First-principles data

rhombohedral La2Al2Cl [R-3m] by r2SCAN+rVV10 → net magnetic moment μ 0.00 μB/atom